DFT results

crystal  space group  case  method  result
Ti4MoIr5  P4/mmm  (101) surface, 8.5 Å film  DFT-r2SCAN  near-Fermi-level density of states (DOS, window half-width ≈ 0.2 eV) 0.819 states/eV per atom
Ta4Ga2C  Pbam  (100) surface plane, film 10.8 angstroms in thickness  GAM  near-Fermi-level density of states (DOS, window half-width ≈ 0.2 eV) 0.697 states/eV per atom
Pd3Te4  R-3m  (10-11) surface, 10.5 Å film  DFT (LDA)  near-Fermi-level density of states (DOS, window half-width ≈ 0.2 eV) 0.602 states/eV per atom
CrB2  R-3m  (11-20) surface plane, film 8.7 angstroms in thickness  TM  near-Fermi-level density of states (DOS, window half-width ≈ 0.2 eV) 0.392 states/eV per atom; spin polarisation in the vicinity of the Fermi level 4.39 %; maximum site-projected spin moment 1.310 μB
Nb2Sn  I4/mmm  (001) surface, 18.1 Å film  MVS  near-Fermi-level density of states (DOS, window half-width ≈ 0.2 eV) 0.753 states/eV per atom
Mg5Au4Ge  P4/mmm  -  DFT-PBEsol  near-Fermi-level density of states (DOS, window half-width ≈ 0.2 eV) 0.273 states/eV per atom
Mo4Cr5  I4/mmm  (110) surface plane, film 6.3 angstroms in thickness  MS1  near-Fermi-level density of states (DOS, window half-width ≈ 0.2 eV) 1.055 states/eV per atom
Ta5RhPt4  P4/mmm  -  EV93  near-Fermi-level density of states (DOS, window half-width ≈ 0.2 eV) 0.633 states/eV per atom